Simulation summary

Compound & Space group & Case & Functional & Calculated energy gap [eV] & lab value \\
\hline
Hf-Cu-In compound HfCu2In & No. 225 & - & r2SCAN meta-GGA & 0.00 & - \\
Al3PAs2 & No. 156 & - & HSE03 & 1.88 & - \\
Ni3Y2S2 (nickel yttrium sulfide) & No. 166 & in the Ni3In2S2 lattice & r2SCAN meta-GGA & 0.00 & - \\
HfSiO4 (hafnium(IV) silicate) & No. 141 & - & HSE06@PBE & 7.44 & HfSiO4 (amorphous): band gap = 6.0 eV \\
cristobalite-type boron orthophosphate & No. 82 & ε_biax = +1.5% in the (110) plane, all other strains zero & HSE06@PBE & 9.40 & - \\
Al2PAs & No. 160 & - & HSE06 hybrid DFT & 2.05 & - \\
BeZnS2 (beryllium zinc sulfide) & No. 115 & -3.6% strain applied along the [001] axis & HSE06 hybrid DFT & 4.04 & - \\
antiperovskite K3IO & - & - & GW (G0W0@PBE) & 2.28 & - \\